We ran r2SCAN on BeMnF₆ (space group P2₁/c, #14) and found that its density is 2.96 g/cm³, its energy above competing phases is 5 meV/atom and its cohesive energy is 4.45 eV/atom.
We ran r2SCAN on Lu₃Co₄Tl₃ (space group Cmmm, #65) and found that its density is 11.68 g/cm³, its energy above competing phases is 43 meV/atom, its cohesive energy is 3.96 eV/atom and its states at Fermi level is 0.64 per eV per atom.
When Ag₃NiPd₆Se₈ (space group P1, #1) is calculated with r2SCAN, the density is 8.06 g/cm³, the energy above competing phases is 36 meV/atom, the cohesive energy is 3.52 eV/atom and the states at Fermi level is 0.28 per eV per atom.
When TiOF2 (cubic, Pm-3m) is measured, the density is 3.09 g/cm³ (X-ray diffraction). When TiOF₂ (titanyl fluoride) (space group P2₁/c, #14) is calculated with r²SCAN+rVV10, the density is 3.97 g/cm³ and the cohesive energy is 5.84 eV/atom.
We ran r²SCAN+rVV10 on Co₂RuSb₄ (space group C2/m, #12) and found that its density is 8.79 g/cm³, its energy above competing phases is 140 meV/atom, its cohesive energy is 4.02 eV/atom and its states at Fermi level is 0.54 per eV per atom.
We ran r2SCAN on BaAuInO4 (space group P-1) and found that its density is 7.26 g/cm³, its energy above competing phases is 98 meV/atom and its cohesive energy is 4.34 eV/atom.
We ran r²SCAN+rVV10 on MoTe (space group P6₃/m, #176) (no spin) and found that its density is 6.83 g/cm³, its cohesive energy is 4.49 eV/atom and its states at Fermi level is 0.433 per eV per atom.
When GeVF₅ (space group C2/c, #15) is calculated with r²SCAN+U, the density is 3.68 g/cm³ and the energy above competing phases is 35 meV/atom.